Simulation summary

crystal  system  method  remark  result
substitutionally Sc-doped Σ5 (310)[001] symmetric tilt GB in fcc Cu  boundary decorated with one Sc atom per 0.20 nm², elongated along its normal at 0 K with the cross-section held fixed, bicrystal cell of 40 sites, smallest width 3.6 Å, interboundary distance 12 Å  RPBE  not checked against measurements  change in peak tensile stress relative to the pristine grain boundary 16.8 %
amorphous Ga-Zn oxide (Ga:Zn = 1:5)  60 Zn atoms, defect-free, quenched sample 5  HSE06 on r2SCAN geometries  such values missed their lab check; a learned potential made the glass  absolute zinc-67 quadrupolar coupling C_Q averaged over all zinc atoms 23.8 MHz; mean absolute ⁶⁷Zn C_Q of the 52 ZnO4 sites 23.3 MHz; mean absolute ⁶⁷Zn C_Q of the 6 ZnO5 sites 19.1 MHz